Computed values

PBEsol ΔSCF on r2SCAN+rVV10 geometries run on bare Al(111), surface Al atom (bonded to 9 Al, and to C of the adsorbate; 0.2 Å above the adsorbate-free surface's top heavy atom; one of 2 alike) beside intact adsorbed CF2, coverage 0.91 per nm² (remark: its lab check passed, but had no case like this; at best metastable, as a reacted form is lower) finished: core-level Al 2p3/2 binding energy (from the Fermi level, calibrated to one measured line) = 72.63 eV, core-level Al 2p3/2 binding-energy shift (relative to the substrate's own line) = -0.02 eV
PBEsol ΔSCF on r2SCAN+rVV10 geometries run on Al2O3(1-102) (α phase, hydroxylated, terminal OH: 4.1 nm⁻², bridging OH: 4.1 nm⁻²), surface Al atom (bonded to 5 O, and to C of the adsorbate; 1.4 Å below the adsorbate-free surface's top heavy atom) beside reacted AlMe3 (split into C2H6Al (on Al and O) and CH3 (on Al)), adsorbate coverage of 0.82 per nm² (remark: its lab check passed, but had no case like this; its calibration, in a metal, may not carry over; other products may be lower) finished: core-level Al 2p3/2 binding energy (from the vacuum level of the adsorbate-free surface, calibrated to one measured line) = 78.43 eV
PBEsol ΔSCF on r2SCAN+rVV10 geometries run on pristine AlN (10-10) facet, surface Al atom (bonded to 3 N, and to Cl of the adsorbate; 0.1 Å below the adsorbate-free surface's top heavy atom; one of 3 alike) beside reacted Si2Cl6 (split into Cl4Si2 (on Al and N) and 2 × Cl (on Al)), adsorbate coverage of 1.08 per nm² (remark: its lab check passed, but had no case like this; its calibration, in a metal, may not carry over; other products may be lower) finished: core-level Al 2p3/2 binding energy (from the vacuum level of the adsorbate-free surface, calibrated to one measured line) = 78.02 eV